GGA-PBEsol run on LuKO2 (space group R-3m, no. 166) finished: crystallographic density Dx = 6.781 g/cc, ⟨dNN⟩ = 2.374 angstrom, unit cell dimension a = 3.364 angstrom, c-axis lattice parameter = 18.44 angstrom, average distance from the Lu site to its 6 nearest neighbors = 2.252 angstrom
rev-vdW-DF2 run on VSe2 (space group P-3m1, no. 164), AFM, alternating (10-11) planes finished: crystallographic density Dx = 5.902 g/cc, ⟨dNN⟩ = 2.480 angstrom
r2SCAN meta-GGA run on Hf3WS4Se4 (space group Cc, no. 9) finished: crystallographic density Dx = 6.986 g/cc, ⟨dNN⟩ = 2.518 angstrom, unit cell dimension a = 12.73 angstrom, lattice constant b = 7.196 angstrom, c-axis lattice parameter = 12.72 angstrom, interaxial angle β in the conventional cell = 108.4 °
HSE06+D3 run on Kr (space group Fm-3m, no. 225) finished: crystallographic density Dx = 2.504 g/cc, ⟨dNN⟩ = 4.284 angstrom, unit cell dimension a = 6.058 angstrom, average distance from the Kr site to its 12 nearest neighbors = 4.284 angstrom [experimental value: a = 5.721 Å (fcc, 58 K); Kr (solid, Fm-3m): density = 2823 kg/m³, or 2.823 g/cm³ (solid at the melting point)]
r2SCAN meta-GGA run on NiPt3MoSi7 (space group Pmm2, no. 25) finished: crystallographic density Dx = 8.338 g/cc, ⟨dNN⟩ = 2.407 angstrom, unit cell dimension a = 3.926 angstrom, lattice constant b = 8.266 angstrom, c-axis lattice parameter = 5.747 angstrom, average distance from the Pt site to its 8 nearest neighbors = 2.511 angstrom
r2SCAN+D3(BJ) run on Sb3AsSe3 (space group R-3m, no. 166) finished: crystallographic density Dx = 5.980 g/cc, ⟨dNN⟩ = 2.794 angstrom, unit cell dimension a = 4.022 angstrom, c-axis lattice parameter = 80.53 angstrom, mean first-shell distance ⟨R⟩ for the Se site = 2.884 angstrom
r2SCAN meta-GGA run on PbBi3O7 (space group C2221) finished: crystallographic density Dx = 9.331 g/cc, ⟨dNN⟩ = 2.214 angstrom, unit cell dimension a = 7.912 angstrom, lattice constant b = 10.90 angstrom, c-axis lattice parameter = 7.812 angstrom, average distance from the Pb site to its 6 nearest neighbors = 2.169 angstrom
r2SCAN meta-GGA run on FeCo5 (space group Cmmm, no. 65) finished: crystallographic density Dx = 8.837 g/cc, ⟨dNN⟩ = 2.457 angstrom, unit cell dimension a = 3.507 angstrom, lattice constant b = 10.70 angstrom, c-axis lattice parameter = 3.512 angstrom, average distance from the Co site to its 12 nearest neighbors = 2.491 angstrom
r2SCAN meta-GGA run on Zr3N (space group P6322, no. 182) finished: crystallographic density Dx = 6.519 g/cc, ⟨dNN⟩ = 2.268 angstrom, unit cell dimension a = 5.666 angstrom, c-axis lattice parameter = 5.272 angstrom, average distance from the Zr site to its 2 nearest neighbors = 2.268 angstrom
GGA-PBEsol run on WV2O6 (space group C2) (remark: not the ground state) finished: crystallographic density Dx = 3.528 g/cc, ⟨dNN⟩ = 1.788 angstrom, unit cell dimension a = 9.814 angstrom, lattice constant b = 5.681 angstrom, c-axis lattice parameter = 6.444 angstrom, interaxial angle β in the conventional cell = 90.19 ° [experimental value: WV2O6 (P42/mnm): density = 6560 kg/m³]
r2SCAN meta-GGA run on Hg2Sr2As3 (space group C2/m, no. 12) finished: crystallographic density Dx = 7.097 g/cc, ⟨dNN⟩ = 2.790 angstrom, unit cell dimension a = 16.79 angstrom, lattice constant b = 4.513 angstrom, c-axis lattice parameter = 12.43 angstrom, interaxial angle β in the conventional cell = 127.2 °
HSE06 hybrid DFT run on Bi2RaO6 (space group P-31m, no. 162) finished: crystallographic density Dx = 7.587 g/cc, ⟨dNN⟩ = 2.181 angstrom, unit cell dimension a = 5.603 angstrom, c-axis lattice parameter = 5.958 angstrom, average distance from the Bi site to its 6 nearest neighbors = 2.103 angstrom
GGA-PBEsol run on LiIBr2 (space group P63/mmc, no. 194) finished: crystallographic density Dx = 4.023 g/cc, ⟨dNN⟩ = 2.716 angstrom, unit cell dimension a = 4.168 angstrom, c-axis lattice parameter = 16.11 angstrom, average distance from the Li site to its 6 nearest neighbors = 2.745 angstrom
GGA-PBEsol run on RuNi3Co4 (space group P2/m, no. 10) finished: crystallographic density Dx = 9.817 g/cc, ⟨dNN⟩ = 2.437 angstrom, unit cell dimension a = 4.343 angstrom, lattice constant b = 2.466 angstrom, c-axis lattice parameter = 8.206 angstrom, interaxial angle β in the conventional cell = 99.25 °
GGA-PBEsol run on InBiSn2Se2S3 (space group Cm, no. 8) finished: crystallographic density Dx = 5.790 g/cc, ⟨dNN⟩ = 2.686 angstrom, unit cell dimension a = 12.70 angstrom, lattice constant b = 5.731 angstrom, c-axis lattice parameter = 8.942 angstrom, interaxial angle β in the conventional cell = 134.1 °
r2SCAN meta-GGA run on NiV (space group Pm-3m, no. 221) finished: crystallographic density Dx = 7.352 g/cc, ⟨dNN⟩ = 2.524 angstrom, unit cell dimension a = 2.915 angstrom, average distance from the Ni site to its 8 nearest neighbors = 2.524 angstrom
HSE06 hybrid DFT run on TiCu2K2Se4 (space group C222, no. 21) finished: crystallographic density Dx = 4.196 g/cc, ⟨dNN⟩ = 2.644 angstrom, unit cell dimension a = 5.798 angstrom, c-axis lattice parameter = 5.790 angstrom, average distance from the Cu site to its 4 nearest neighbors = 2.470 angstrom
r2SCAN meta-GGA run on VGaO4 (space group Pnc2, no. 30) finished: crystallographic density Dx = 5.215 g/cc, ⟨dNN⟩ = 1.801 angstrom, unit cell dimension a = 4.782 angstrom, lattice constant b = 4.414 angstrom, c-axis lattice parameter = 5.572 angstrom, average distance from the V site to its 6 nearest neighbors = 1.913 angstrom
r2SCAN meta-GGA run on Pb3SiC (space group Ima2) finished: crystallographic density Dx = 9.431 g/cc, ⟨dNN⟩ = 2.406 angstrom, unit cell dimension a = 2.995 angstrom, lattice constant b = 6.003 angstrom, c-axis lattice parameter = 25.92 angstrom, mean first-shell distance ⟨R⟩ for the Pb site = 3.045 angstrom
r2SCAN meta-GGA run on MgS (space group P63mc, no. 186), P63mc before relaxation finished: crystallographic density Dx = 2.063 g/cc, ⟨dNN⟩ = 2.450 angstrom, unit cell dimension a = 4.015 angstrom, c-axis lattice parameter = 13.00 angstrom, d_min(Mg–any atom) = 2.448 angstrom [experimental value: MgS (cubic, Fm-3m): density = 2.68 g/cm³ (298 K)]
r2SCAN meta-GGA run on Mn5MgTe6 (space group P3m1, no. 156) finished: crystallographic density Dx = 4.511 g/cc, ⟨dNN⟩ = 2.764 angstrom, unit cell dimension a = 4.525 angstrom, c-axis lattice parameter = 22.10 angstrom, average distance from the Mn site to its 4 nearest neighbors = 2.764 angstrom
GGA-PBEsol run on YIn4 (space group P21/m) finished: crystallographic density Dx = 7.524 g/cc, ⟨dNN⟩ = 3.169 angstrom, unit cell dimension a = 4.436 angstrom, lattice constant b = 4.531 angstrom, c-axis lattice parameter = 12.23 angstrom, interaxial angle β in the conventional cell = 100.2 °
HSE06+D3 run on LaFCl2 (space group R3m, no. 160) finished: crystallographic density Dx = 3.881 g/cc, ⟨dNN⟩ = 2.692 angstrom, unit cell dimension a = 4.160 angstrom, average distance from the Cl site to its 6 nearest neighbors = 2.983 angstrom
r2SCAN meta-GGA run on InCu2BSe4 (space group Aem2, no. 39) finished: crystallographic density Dx = 5.710 g/cc, ⟨dNN⟩ = 2.223 angstrom, unit cell dimension a = 7.832 angstrom, lattice constant b = 7.823 angstrom, c-axis lattice parameter = 10.80 angstrom
r2SCAN meta-GGA run on Pt2Co3Si5 (space group P4/mmm, no. 123) finished: crystallographic density Dx = 9.835 g/cc, ⟨dNN⟩ = 2.459 angstrom, unit cell dimension a = 2.875 angstrom, c-axis lattice parameter = 14.45 angstrom, average distance from the Pt site to its 8 nearest neighbors = 2.645 angstrom
r2SCAN meta-GGA run on MgCd3S2Se2 (space group R3m) finished: crystallographic density Dx = 5.762 g/cc, ⟨dNN⟩ = 2.737 angstrom, unit cell dimension a = 3.901 angstrom, c-axis lattice parameter = 38.28 angstrom, average distance from the Cd site to its 6 nearest neighbors = 2.781 angstrom
r2SCAN meta-GGA run on SnW3Mn2 (space group Cmmm, no. 65) finished: crystallographic density Dx = 13.48 g/cc, ⟨dNN⟩ = 2.705 angstrom, unit cell dimension a = 4.305 angstrom, lattice constant b = 10.02 angstrom, c-axis lattice parameter = 4.455 angstrom, average distance from the Mn site to its 14 nearest neighbors = 2.932 angstrom
r2SCAN meta-GGA run on ZrHf3Sb2As2 (space group P-6m2, no. 187) finished: crystallographic density Dx = 9.715 g/cc, ⟨dNN⟩ = 2.728 angstrom, unit cell dimension a = 3.907 angstrom, c-axis lattice parameter = 26.38 angstrom
r2SCAN meta-GGA run on Ni3PdZr2HfSb4 (space group Pm, no. 6) finished: crystallographic density Dx = 8.825 g/cc, ⟨dNN⟩ = 2.594 angstrom, unit cell dimension a = 6.796 angstrom, lattice constant b = 4.196 angstrom, c-axis lattice parameter = 7.468 angstrom, interaxial angle β in the conventional cell = 92.61 °
GGA-PBEsol run on Au3PSe4 (space group I-42m) finished: crystallographic density Dx = 8.116 g/cc, ⟨dNN⟩ = 2.406 angstrom, unit cell dimension a = 5.799 angstrom, c-axis lattice parameter = 11.41 angstrom, average distance from the Au site to its 4 nearest neighbors = 2.566 angstrom
GGA-PBEsol run on Hg2Sr3P4 (space group C2/m, no. 12) finished: crystallographic density Dx = 6.061 g/cc, ⟨dNN⟩ = 2.682 angstrom, unit cell dimension a = 15.91 angstrom, lattice constant b = 4.342 angstrom, c-axis lattice parameter = 6.745 angstrom, interaxial angle β in the conventional cell = 112.1 °
HSE06+D3 run on CTe2 (space group P42/mnm, no. 136) finished: crystallographic density Dx = 3.666 g/cc, ⟨dNN⟩ = 1.896 angstrom, unit cell dimension a = 7.079 angstrom, c-axis lattice parameter = 4.830 angstrom, mean first-shell distance ⟨R⟩ for the Te site = 1.896 angstrom